Computed values

interstitial H near the amorphous SiO<sub>2</sub>/β-Ga<sub>2</sub>O<sub>3</sub>(-201) interface, on the a-SiO<sub>2</sub> side, 1.6 Å from interface 2, bonds: 1 O at charge +1, 1 Ga at charge -1; TASK (remark: one site in one model; a metastable level in HSE06; the H stays a proton, with its electrons on the stack's own atoms; the same calculation in HSE06 missed its lab check); (0/-1) trap energy level above the β-Ga<sub>2</sub>O<sub>3</sub> valence band (E<sub>T</sub> − E<sub>V</sub>) 1.04 eV